rutile GeO2, Cu on the Ge site, charge +1, spin 2, about C2v symmetry, nucleus: Ge with 6 O at 1.82 to 1.98 Å, 2.94 Å from the atom with the most spin, mean of 2 alike by HSE -> ⁷³Ge quadrupolar coupling constant 22.8 MHz, electric field gradient asymmetry parameter 0.12, net spin within the atom's Voronoi cell -0.009 electrons, net s-electron spin within the atom's projector augmented-wave sphere -0.004 electrons, l = 1 component of the spin population in the atom's PAW sphere -0.008 electrons, atomic d spin population ρ_d (PAW sphere) -0.001 electrons